First-principles data

We ran r²SCAN on the Si_As defect (next to 4 In) in In₃AlAs₂Sb₂ (Pmm2, No. 25) (sublattice concentration 1/8) and found that its lattice parameter a is 4.346 Å, its cell parameter along the b axis is 4.413 Å, its c-axis length is 12.56 Å, its doped-site bond distance d_avg, averaged over the 4 nearest neighbours is 2.575 Å and its ΔV_atom/V_atom is -0.286 %. When a Sc₆ZnAl₅(010) slab (Cmmm, No. 65) (7.1-Å-thick slab) is calculated with LDA, the vacuum work function is 4.27 eV. We ran HSE on a Ba₂TaN₃(001) slab (C2/c, No. 15) (6.6-Å-thick slab) and found that its average nearest-neighbor distance ⟨dNN⟩ is 2.152 Å, its film thickness t from the outermost nuclear positions is 4.940 Å and its shortest interatomic distance is 1.870 Å. We ran HSE on a Ru₆Pt(112̄0) slab (R3̄m, No. 166) (4.0-Å-thick slab) and found that its computed energy gap is 0.00 eV. When MgBePb₂As₄ (I4̄, No. 82) is calculated with PET-MAD-S 1.6 (machine-learned potential), the average volume per atom is 26.2 A^3/atom. Measurements on Mg2SiO4 (forsterite, Pnma) find a band gap of 8.7 eV (300 K, normal-incidence specular reflectance). We ran optB88-vdW on wadsleyite (magnesium orthosilicate) and found that its computed largest eigenvalue gap in the neighborhood of the Fermi level is 4.930 eV and its computed gap between the highest occupied and lowest unoccupied levels is 4.930 eV. We ran r²SCAN+D3(BJ) on Sb₂Ga₂STe₄Se (Cm, No. 8) and found that its average volume per atom is 27.9 A^3/atom. We ran GGA-PBEsol on the V_In (q = 0) defect in Pt₅In (C2/m, No. 12) (36-atom simulation cell, In-rich chemical potentials) and found that its E_f is 2.69 eV.